According to GGA-PBE, MoP2 in No. 194 has an a-axis lattice constant of 3.364 Å and a length of lattice vector c of 10.14 Å. At the PET-OMat-S (machine-learned potential) level, Li3Ag in No. 225 shows a volume per atom of 16.8 Å³/atom. According to r2SCAN meta-GGA, half-Heusler NbRuSb has a theoretical smallest direct gap of 1.765 eV. According to GGA-PBE, Nb2CN in No. 123 has a DOS within ~0.2 eV of E_F of 0.410 states/eV per atom and an average Fermi velocity of 8.427 10⁵ m/s. According to GGA-PBEsol, ordered Mg3Sb1.5As0.5 in No. 166 has a compression modulus of 43 GPa. According to r2SCAN+rVV10, the (11-20) ordered ZnSe0.5S0.5 surface in No. 156 (9.7-Å-thick slab) has an electron affinity (EA) of 3.45 eV. At the GGA-PBEsol level, an O-for-N substitution (ON) (site 6 of 6) in Y3Sc2InN6 in No. 25 (16.7% O doping) shows an a-axis lattice constant of 3.307 Å, a length of lattice vector b of 4.737 Å, a length of lattice vector c of 9.866 Å, a ⟨d⟩ from the doped site to its 6 NNs of 2.362 Å and a per-atom volume change ΔV/V_0 of -1.070 %. At the MACE-MPA-0 (machine-learned potential) level, LaYRu6B4 in P6/mmm shows a Voigt–Reuss–Hill shear modulus of 67.30 GPa, a modulus of elasticity (Hill average) of 179.5 GPa, a second-order elastic constant C11 of 264.3 GPa, a second-order elastic constant C12 of 148.9 GPa, a second-order elastic constant C13 of 111.2 GPa and a second-order elastic constant C33 of 348.4 GPa. At the r2SCAN meta-GGA level, a Cu-for-Li substitution (CuLi) in LiCo2O4 in No. 74 (1 in every 4 substituted) (remark: doubtful: it includes the strain energy of another functional's geometry) shows a ΔE_sub of 2.04 eV. At the rSCAN level, ScTiN2 in No. 123 (remark: doubtful: it includes the strain energy of another functional's geometry) shows an energy relative to the composition-weighted average of ScN and TiN in their Fm-3m forms of 32.96 meV per atom. At the PBE+D3(BJ) level, Te substituting for Sb in zinc-blende GaSb in F-43m (1 in 16) (remark: doubtful: it includes the strain energy of another functional's geometry) shows a ΔE_sub of 0.33 eV. According to PET-OMat-S+D3(BJ) (machine-learned potential), ScNbSi2 in No. 31 has a formation energy of -0.79 eV per atom. According to HSE06 hybrid DFT, LiCuAgTeS3I in No. 1 (remark: doubtful: it includes the strain energy of another functional's geometry) has an energy relative to the composition-weighted average of Li2CuTeS3I and CuAg2TeS3I in their Cm forms of 0.449 meV per atom. At the HSE06 hybrid DFT level, BiSb3Se2Te4 in Cm (remark: doubtful: the gap is so narrow that the bands may be crossed or inverted) shows a theoretical smallest direct gap of 0.035 eV. According to DFT-LDA, the (1 0 0) ordered In0.5Ga0.5Sb surface in No. 31 (8.8-Å-thick slab) has a surface energy σ of 0.49 J/m². According to GGA-PBE, L12 Pd3Pt has an a-axis lattice constant of 3.943 Å.